Calculations on an orthorhombic (Pca2_1) Hf<sub>0.5</sub>Zr<sub>0.5</sub>O<sub>2</sub>(111) ferroelectric capacitor with Ru(0001) electrodes at zero bias (6 cation planes thick, ordered alloy, hcp Ru strained to fit the film, abrupt single-domain model, polarization counted from cubic fluorite, polarized from bottom to top, with one added H atom just under cation plane 6 from the bottom (by its place in the cubic fluorite), one per 45 Å², neutral cell, planes counted from the interface that the polarization points away from) with r2SCAN+rVV10 (remark: not checked against measurements) yield a DOS(E<sub>F</sub>) of cation plane 1 of 0.092 per eV per cation, a DOS(E<sub>F</sub>) of cation plane 2 of 0.0054 per eV per cation, a DOS(E<sub>F</sub>) of cation plane 3 of 0.00028 per eV per cation, a DOS(E<sub>F</sub>) of cation plane 4 of 0.00031 per eV per cation, a DOS(E<sub>F</sub>) of cation plane 5 of 0.0067 per eV per cation and a DOS(E<sub>F</sub>) of cation plane 6 of 0.14 per eV per cation.
With r2SCAN, we obtain for the vacancy–H complex (V<sub>Si</sub>–H<sub>i</sub>) in quartz (SiO<sub>2</sub>) [P3<sub>2</sub>21] (charge -1, C1 symmetry, atom: the defect's O, with 1 O and 1 Si as neighbours) (remark: may depend on the cell's size and k-points) an O–O–Si bond angle of 123 °.
With r2SCAN-D4//ωB97X-D3(BJ), we obtain for the gas-phase dissociative ionization e⁻ + InMeI → InMe + I⁺ + 2 e⁻ (remark: not checked against measurements) a 0 K thermochemical threshold energy of 12.27 eV.
With rev-vdW-DF2, we obtain for NbF<sub>4</sub> on the Si-terminated (10-12) surface of NbSi<sub>2</sub> (remark: some starts fell apart, so it may be short-lived) a shortest bond from adsorbate Nb to surface Nb of 2.74 Å, a nearest surface Si distance from adsorbate Nb of 2.91 Å, a nearest surface Si distance from adsorbate F of 1.72 Å and a longest niobium-fluorine bond length in the adsorbate of 2.31 Å.